Calculated properties

Ta2Cu3Ge (space group #194) was studied in r2SCAN, where its Cu quadrupolar coupling constant CQ (absolute value) equals 12.4 MHz, its position of the highest-frequency peak in the copper NQR spectrum equals 6.54 MHz, its germanium electric field gradient (Vzz) equals 3.49 ×10²¹ V/m², its quadrupole asymmetry parameter for germanium equals 0.00, its Ge quadrupolar coupling constant CQ (absolute value) equals 16.5 MHz and its position of the highest-frequency peak in the germanium NQR spectrum equals 2.75 MHz.